Calculated properties

Compound & Symmetry & Case & Method & Remark & Result & observed \\
\hline
Ra4Mg4Sb3PH4 & P3m1 & - & PET-MAD-S 1.6 (machine-learned potential) & - & ΔE_f -0.81 eV per atom & - \\
(11-20)-oriented Mg2Pb3S3Se2 surface & R3m & t_film = 6.0 Å & HISS+SOC & - & calculated minimum direct band gap 0.645 eV & - \\
Hf3RhCo2 & P4/mmm & - & DFT (PBEsol) & doubtful & largest local spin magnetic moment μ_spin 0.483 Bohr magnetons & - \\
MgNiSi & P4/nmm & - & r2SCAN meta-GGA & - & lattice parameter along the a axis 3.868 Å; unit-cell parameter c 5.975 Å & - \\
Bi2O2Se & I4/mmm & - & RS-DDH & - & calculated largest gap near E_F 1.013 eV; calculated gap between the highest occupied and lowest unoccupied levels 1.013 eV & - \\
TaPd6Te & P4/mmm & neutral Te vacancy, 32-atom cell & HSE06 hybrid DFT & - & mean density of states in a window of roughly ±0.4 eV centred on E_F 0.350 states/eV per atom & - \\
(100)-oriented HfMoGe surface & Pnma & t_film = 13.9 Å & HSE12s & - & work function φ 3.12 eV & - \\
CuGaSeTe & I2_12_12_1 & - & PET-OMat-S (machine-learned potential) & - & V/N 25.4 Å3/atom & - \\
(0001)-oriented TaIr3 surface & R-3m & t_film = 17.8 Å & r2SCAN meta-GGA & - & mean density of states in a window of roughly ±0.2 eV centred on E_F 0.529 states/eV per atom & - \\
In2SiS3 & P-1 & 2D sheet, 1L nanosheet & MS0 & doubtful: it includes the strain energy of another functional's geometry & ΔE_f -0.43 eV per atom & - \\
(010)-oriented TiNbRu3Al surface & Amm2 & t_film = 6.4 Å & vdW-DF-cx & doubtful: it includes the strain energy of another functional's geometry & surface formation energy 2.98 J m⁻² & - \\
(110)-oriented CsCl-type neptunium arsenide surface & - & t_film = 14.6 Å & DFT (PBEsol) & - & work function φ 3.80 eV & - \\
(110)-oriented NbW2Mo surface & F-43m & t_film = 11.2 Å & r2SCAN meta-GGA & - & work function φ 4.63 eV & - \\
cadmium pyrotantalate (Cd2Ta2O7) & C2/m & - & SOGGA11-X & - & calculated band gap 6.61 eV & Cd2Ta2O7 (Fd-3m): band gap 3.35 eV \\
(110)-oriented ordered Hf0.5Zr2.5In2 surface & P4/mmm & t_film = 6.6 Å & HISS & - & mean density of states in a window of roughly ±0.2 eV centred on E_F 0.839 states/eV per atom & - \\
Ca4FeMnNiC5 & Cm & - & DFT (PBEsol) & - & magnetization M 0.25 μB per atom & - \\
MgCd2CuO4 & Cmmm & - & DFT (PBEsol) & - & magnetization M 0.12 μB per atom & - \\
La2Ni3Pd2Au2 & Fmm2 & - & HSE12s & - & calculated band gap 0.00 eV & - \\
L12 AuCu3 & Pm-3m & Pb_Au, site fraction 1/8 & GAM & - & mean density of states in a window of roughly ±0.4 eV centred on E_F 0.278 states/eV per atom & - \\
(001)-oriented MnAl2Ge surface & Cmcm & t_film = 15.7 Å & DFT-LDA & doubtful & work function φ 3.92 eV & - \\
La2Pt8P & Cm & neutral Vac_La, 33-atom cell, chemical potentials of the pure elements & HSE06 hybrid DFT & doubtful: it includes the strain energy of another functional's geometry & formation enthalpy 5.96 eV & - \\
(010)-oriented ordered InAs0.4Sb0.6 surface & Cm & t_film = 4.5 Å & EV93 & - & valence band maximum below the vacuum level 4.60 eV & - \\
ScPtPdNi & Pmmm & neutral Pt-on-Sc antisite, 32-atom cell, from the pure elements & DFT (PBEsol) & - & formation enthalpy 3.28 eV & - \\
Ca2Au2Al & - & (100) film, about 15 Å thick (on the ordered crystal's own axes), with Hg for the outermost Au & vdW-DF-C09 & - & work function φ 1.84 eV & - \\
SrAu3Sn3 & Pmmn & - & TM & - & mean density of states in a window of roughly ±0.4 eV centred on E_F 0.331 states/eV per atom & - \\
La2AgCu3Al4 & P-4m2 & - & MS-B86bl & - & mean density of states in a window of roughly ±0.4 eV centred on E_F 0.627 states/eV per atom & - \\
Ta5Mo4 & I4/mmm & (100) surface, 4.8 Å film & r2SCAN meta-GGA & - & mean density of states in a window of roughly ±0.2 eV centred on E_F 0.936 states/eV per atom & - \\
KRhSe2 & R3m & - & DFT (PBEsol) & - & Voigt–Reuss–Hill shear modulus 29.26 GPa; VRH Young's modulus 75.12 GPa; C11 115.5 GPa; C12 44.96 GPa & - \\
SrLaIr4Ge4 & P4/mmm & neutral Ir_Ge (site 1 of 2), calculated in a cell of 30 atoms & r²SCAN+SOC & - & mean density of states in a window of roughly ±0.4 eV centred on E_F 0.375 states/eV per atom & - \\
Mg3PdGa2Al3 & P31m & neutral Mg vacancy, 27-atom cell, from the pure elements & rSCAN & doubtful: it includes the strain energy of another functional's geometry & formation enthalpy 1.47 eV & - \\
(010)-oriented ordered Hg0.2Zn0.8Se0.2Te0.8 surface & Cm & t_film = 8.6 Å & PBEsol+D3(BJ) & - & calculated band gap 1.51 eV & - \\
(110)-oriented ScPtNiSn surface & F-43m & t_film = 6.8 Å & SOGGA & doubtful: it includes the strain energy of another functional's geometry & surface formation energy 1.39 J m⁻² & - \\